Calculated properties

The (110) surface plane of MgZnTe2 (magnesium zinc telluride) in #122 (15.5 Å thick layer) was studied in HSE06, where its electron affinity equals 3.13 eV. A slab cut parallel to the (100) plane of Ca4GeS5 (approximately 9 Å thick, indexed in the unit cell of the ordered structure) was studied in BLYP, where its electron affinity equals 1.80 eV. Within r2SCAN+D3(BJ), a 2D sheet of AsP in #11 (3L) is found to have an electron affinity of 4.38 eV. The (11-20) surface plane of BaSrZn2SiSn in #156 (8.9 Å thick layer) was studied in vdW-DF2, where its electron affinity equals 2.67 eV. A 2D sheet of Ga6Te4SeS in #8 (number of layers: 1) was studied in HSE12 (remark: doubtful), where its electron affinity equals 3.29 eV. A 2D sheet of WMoS2Te2 in #6 (2L) was studied in TM (remark: doubtful), where its electron affinity equals 5.04 eV. A 2D sheet of W2SnS4Se2 was studied in r²SCAN (remark: doubtful), where its electron affinity equals 5.18 eV. Within HSE06, the (001) surface plane of Tl2ReCl2Br4 in #12 (11.8 Å thick layer) (remark: not the ground state) is found to have an electron affinity of 4.29 eV. Within HSE06+D3, a 2D sheet of Mo2Se3Te in #10 (3L) (remark: doubtful) is found to have an electron affinity of 4.12 eV. Within HSE06+D3(BJ), a 2D sheet of Hf3Ti2S5Se5 in #8 (2L) is found to have an electron affinity of 5.25 eV. Within vdW-DF2, the (110) surface plane of CaPSe3 in #14 (9.0 Å thick layer) is found to have an electron affinity of 4.96 eV. The (101) surface plane of La2Zr2O5Te2 in #139 (4.1 Å thick layer) was studied in N12, where its electron affinity equals 3.15 eV.